At the a collision-limit estimate on CCSD(T)//PBE0-D3(BJ) level, the gas-phase reaction HfCl4(OMe2) → HfCl4 + Me2O (remark: not checked against measurements) shows a log10 of an upper bound on the high-pressure rate constant in s⁻¹ (200 °C) of 9.3, a log10 of an upper bound on the high-pressure rate constant in s⁻¹ (300 °C) of 10.7 and a log10 of an upper bound on the high-pressure rate constant in s⁻¹ (400 °C) of 11.7.

According to a collision-limit estimate on PBE0-D3(BJ), the gas-phase reaction B(SH)3 → B(SH)2 + SH (remark: not checked against measurements) has a log10 of an upper bound on the high-pressure rate constant in s⁻¹ (200 °C) of -27.4, a log10 of an upper bound on the high-pressure rate constant in s⁻¹ (300 °C) of -19.5 and a log10 of an upper bound on the high-pressure rate constant in s⁻¹ (400 °C) of -13.9.

According to a collision-limit estimate on ωB97M-V//PBE0-D3(BJ), the gas-phase reaction SiHMe3 → SiHMe2 + Me (remark: not checked against measurements) has a log10 of an upper bound on the high-pressure rate constant in s⁻¹ (200 °C) of -24.1, a log10 of an upper bound on the high-pressure rate constant in s⁻¹ (300 °C) of -16.6 and a log10 of an upper bound on the high-pressure rate constant in s⁻¹ (400 °C) of -11.3.

At the a collision-limit estimate on r²SCAN-D4//PBE0-D3(BJ) level, the gas-phase reaction MoCl5(NCO) → MoCl5 + NCO (remark: not checked against measurements) shows a log10 of an upper bound on the high-pressure rate constant in s⁻¹ (200 °C) of -2.6, a log10 of an upper bound on the high-pressure rate constant in s⁻¹ (300 °C) of 1.2 and a log10 of an upper bound on the high-pressure rate constant in s⁻¹ (400 °C) of 3.8.

According to a collision-limit estimate on ωB97M-V//PBE0-D3(BJ), the gas-phase reaction HfCl3(dmp) → HfCl3 + dmp (dmp: 3-dimethylaminopropyl) (remark: not checked against measurements) has a log10 of an upper bound on the high-pressure rate constant in s⁻¹ (200 °C) of -23.1, a log10 of an upper bound on the high-pressure rate constant in s⁻¹ (300 °C) of -15.5 and a log10 of an upper bound on the high-pressure rate constant in s⁻¹ (400 °C) of -10.1.

According to a collision-limit estimate on ωB97M-V//PBE0-D3(BJ), the gas-phase reaction GeMe3(hfac) → GeMe3 + hfac (hfac: hexafluoroacetylacetonato) (remark: not checked against measurements) has a log10 of an upper bound on the high-pressure rate constant in s⁻¹ (200 °C) of -20.6, a log10 of an upper bound on the high-pressure rate constant in s⁻¹ (300 °C) of -13.4 and a log10 of an upper bound on the high-pressure rate constant in s⁻¹ (400 °C) of -8.4.

According to a collision-limit estimate on CCSD(T)//PBE0-D3(BJ), the gas-phase reaction SnMe3(NEt2) → SnMe3 + NEt2 (remark: not checked against measurements) has a log10 of an upper bound on the high-pressure rate constant in s⁻¹ (200 °C) of -10.6, a log10 of an upper bound on the high-pressure rate constant in s⁻¹ (300 °C) of -5.3 and a log10 of an upper bound on the high-pressure rate constant in s⁻¹ (400 °C) of -1.7.

According to a collision-limit estimate on r²SCAN-D4//PBE0-D3(BJ), the gas-phase reaction NbEt5 → NbEt4 + Et (remark: not checked against measurements) has a log10 of an upper bound on the high-pressure rate constant in s⁻¹ (200 °C) of 3.4, a log10 of an upper bound on the high-pressure rate constant in s⁻¹ (300 °C) of 6.6 and a log10 of an upper bound on the high-pressure rate constant in s⁻¹ (400 °C) of 8.7.

According to a collision-limit estimate on CCSD(T)//PBE0-D3(BJ), the gas-phase reaction GaMe2(Me-amd) → GaMe2 + Me-amd (Me-amd: N,N'-dimethylacetamidinato) (remark: not checked against measurements; the program warned about an electronic state) has a log10 of an upper bound on the high-pressure rate constant in s⁻¹ (200 °C) of -28.1, a log10 of an upper bound on the high-pressure rate constant in s⁻¹ (300 °C) of -19.7 and a log10 of an upper bound on the high-pressure rate constant in s⁻¹ (400 °C) of -13.9.

According to a collision-limit estimate on CCSD(T)//PBE0-D3(BJ), the gas-phase reaction Ti(NMe2)3(OPh) → Ti(NMe2)3 + OPh (remark: not checked against measurements) has a log10 of an upper bound on the high-pressure rate constant in s⁻¹ (200 °C) of -24.9, a log10 of an upper bound on the high-pressure rate constant in s⁻¹ (300 °C) of -17.1 and a log10 of an upper bound on the high-pressure rate constant in s⁻¹ (400 °C) of -11.6.

At the a collision-limit estimate on ωB97M-V//PBE0-D3(BJ) level, the gas-phase reaction PCl2(OSiMe3) → PCl2 + OSiMe3 (remark: not checked against measurements) shows a log10 of an upper bound on the high-pressure rate constant in s⁻¹ (200 °C) of -28.1, a log10 of an upper bound on the high-pressure rate constant in s⁻¹ (300 °C) of -19.7 and a log10 of an upper bound on the high-pressure rate constant in s⁻¹ (400 °C) of -13.9.

At the a collision-limit estimate on ωB97M-V//PBE0-D3(BJ) level, the gas-phase reaction [InH2(OH)]2 → 2 InH2(OH) (remark: not checked against measurements) shows a log10 of an upper bound on the high-pressure rate constant in s⁻¹ (200 °C) of -3.5, a log10 of an upper bound on the high-pressure rate constant in s⁻¹ (300 °C) of 0.3 and a log10 of an upper bound on the high-pressure rate constant in s⁻¹ (400 °C) of 3.0.

At the a collision-limit estimate on ωB97M(2)//PBE0-D3(BJ) level, the gas-phase reaction NbCl4(SH) → NbCl4 + SH (remark: not checked against measurements) shows a log10 of an upper bound on the high-pressure rate constant in s⁻¹ (200 °C) of -6.0, a log10 of an upper bound on the high-pressure rate constant in s⁻¹ (300 °C) of -1.8 and a log10 of an upper bound on the high-pressure rate constant in s⁻¹ (400 °C) of 1.1.

At the a collision-limit estimate on PBE0-D3(BJ) level, the gas-phase reaction AlMe2(Me-amd) → AlMe2 + Me-amd (Me-amd: N,N'-dimethylacetamidinato) (remark: not checked against measurements) shows a log10 of an upper bound on the high-pressure rate constant in s⁻¹ (200 °C) of -33.2, a log10 of an upper bound on the high-pressure rate constant in s⁻¹ (300 °C) of -24.0 and a log10 of an upper bound on the high-pressure rate constant in s⁻¹ (400 °C) of -17.5.

At the a collision-limit estimate on r²SCAN-D4//PBE0-D3(BJ) level, the gas-phase reaction BMe(OH)2 → B(OH)2 + Me (remark: not checked against measurements) shows a log10 of an upper bound on the high-pressure rate constant in s⁻¹ (200 °C) of -27.0, a log10 of an upper bound on the high-pressure rate constant in s⁻¹ (300 °C) of -19.1 and a log10 of an upper bound on the high-pressure rate constant in s⁻¹ (400 °C) of -13.6.

At the a collision-limit estimate on r²SCAN-D4//PBE0-D3(BJ) level, the gas-phase reaction SiCl(OH)3 → Si(OH)3 + Cl (remark: not checked against measurements) shows a log10 of an upper bound on the high-pressure rate constant in s⁻¹ (200 °C) of -36.1, a log10 of an upper bound on the high-pressure rate constant in s⁻¹ (300 °C) of -26.8 and a log10 of an upper bound on the high-pressure rate constant in s⁻¹ (400 °C) of -20.3.

According to a collision-limit estimate on PBE0-D3(BJ), the gas-phase reaction ZnCl(acac) → ZnCl + acac (acac: acetylacetonato) (remark: not checked against measurements) has a log10 of an upper bound on the high-pressure rate constant in s⁻¹ (200 °C) of -23.6, a log10 of an upper bound on the high-pressure rate constant in s⁻¹ (300 °C) of -16.0 and a log10 of an upper bound on the high-pressure rate constant in s⁻¹ (400 °C) of -10.7.

At the a collision-limit estimate on ωB97M(2)//PBE0-D3(BJ) level, the gas-phase reaction BiH2(NMe2) → BiH2 + NMe2 (remark: not checked against measurements) shows a log10 of an upper bound on the high-pressure rate constant in s⁻¹ (200 °C) of -0.5, a log10 of an upper bound on the high-pressure rate constant in s⁻¹ (300 °C) of 2.8 and a log10 of an upper bound on the high-pressure rate constant in s⁻¹ (400 °C) of 5.0.

According to a collision-limit estimate on ωB97M-V//PBE0-D3(BJ), the gas-phase reaction In(NMe2)(OH)2 → In(NMe2)(OH) + OH (remark: not checked against measurements) has a log10 of an upper bound on the high-pressure rate constant in s⁻¹ (200 °C) of -20.9, a log10 of an upper bound on the high-pressure rate constant in s⁻¹ (300 °C) of -14.0 and a log10 of an upper bound on the high-pressure rate constant in s⁻¹ (400 °C) of -9.2.

At the a collision-limit estimate on PBE0-D3(BJ) level, the gas-phase reaction Fe(OAc)3 → Fe(OAc)2 + OAc (remark: not checked against measurements) shows a log10 of an upper bound on the high-pressure rate constant in s⁻¹ (200 °C) of -10.0, a log10 of an upper bound on the high-pressure rate constant in s⁻¹ (300 °C) of -4.8 and a log10 of an upper bound on the high-pressure rate constant in s⁻¹ (400 °C) of -1.2.

According to a collision-limit estimate on r²SCAN-D4//PBE0-D3(BJ), the gas-phase reaction Zn(acac)2(NMe3) → Zn(acac)2 + NMe3 (acac: acetylacetonato) (remark: not checked against measurements) has a log10 of an upper bound on the high-pressure rate constant in s⁻¹ (200 °C) of 12.1.

At the a collision-limit estimate on PBE0-D3(BJ) level, the gas-phase reaction ZnClBr → ZnCl + Br (remark: not checked against measurements) shows a log10 of an upper bound on the high-pressure rate constant in s⁻¹ (200 °C) of -24.3, a log10 of an upper bound on the high-pressure rate constant in s⁻¹ (300 °C) of -17.1 and a log10 of an upper bound on the high-pressure rate constant in s⁻¹ (400 °C) of -12.1.

According to a collision-limit estimate on r²SCAN-D4//PBE0-D3(BJ), the gas-phase reaction Ru(CO)4(CNMe) → Ru(CO)3(CNMe) + CO (CNMe: methyl isocyanide) (remark: not checked against measurements) has a log10 of an upper bound on the high-pressure rate constant in s⁻¹ (200 °C) of 2.5, a log10 of an upper bound on the high-pressure rate constant in s⁻¹ (300 °C) of 5.3 and a log10 of an upper bound on the high-pressure rate constant in s⁻¹ (400 °C) of 7.2.

At the a collision-limit estimate on PBE0-D3(BJ) level, the gas-phase reaction Rh(hfac)(cod) → Rh(cod) + hfac (cod: 1,5-cyclooctadiene, hfac: hexafluoroacetylacetonato) (remark: not checked against measurements) shows a log10 of an upper bound on the high-pressure rate constant in s⁻¹ (200 °C) of -27.9, a log10 of an upper bound on the high-pressure rate constant in s⁻¹ (300 °C) of -19.2 and a log10 of an upper bound on the high-pressure rate constant in s⁻¹ (400 °C) of -13.0.